compound; symmetry; method; remark; ω_max(Γ) [cm-1]
SrCaAl2Si2N6; P1; r²SCAN; without LO-TO splitting; 964
RbC4O2N2H3S; C2/m; r²SCAN; without LO-TO splitting; 3221
BaYAgTe3; P2_1/m; r²SCAN+rVV10; without LO-TO splitting; 176
ErBi2O4I; P4/mmm; r²SCAN; without LO-TO splitting; 544
LiNb3O8; Cmcm; r²SCAN; without LO-TO splitting; 1017
TaRu; P4/mmm; r²SCAN; "has imaginary modes; without LO-TO splitting"; 154
Sr2Mg(BO3)2; C2/m; r²SCAN; without LO-TO splitting; 1272
In2CrZr2Se6; C2/m; r²SCAN+rVV10; "has imaginary modes; without LO-TO splitting"; 248
BiNiRhO6; P4_2nm; r²SCAN+U; without LO-TO splitting; 695
Cs2PuCl6; P-3m1; r²SCAN+rVV10; without LO-TO splitting; 301
Zn(NO3)2·2H2O; P21/c; r²SCAN+rVV10; without LO-TO splitting; 3626
RbCr3O8; C2/m; r²SCAN+U; without LO-TO splitting; 1031
BaGeRuO6; P312; r²SCAN; without LO-TO splitting; 720
KFe2S3; Cmcm; r²SCAN; without LO-TO splitting; 410
Fe3TiO6; P1; r²SCAN+U; without LO-TO splitting; 677
Ba2YCu5S6; C2/m; r²SCAN; without LO-TO splitting; 381
KSc5S8; C2/m; r²SCAN; "has imaginary modes; without LO-TO splitting"; 387
MnHfBr6; P-31c; r²SCAN+U+rVV10; without LO-TO splitting; 239
SrCr2P2; I4/mmm; r²SCAN; without LO-TO splitting; 349
Cs2KBiF6; Fm-3m; r²SCAN; "has imaginary modes; without LO-TO splitting"; 467
SmMn(SeO3)2Cl; P-1; r²SCAN+U; without LO-TO splitting; 861
Ba2SiP2; P21/c; r²SCAN+rVV10; without LO-TO splitting; 529
MgVO3; Pnma; r²SCAN+U; without LO-TO splitting; 759
KNaTeO3·3H2O; P31c; r²SCAN; without LO-TO splitting; 3420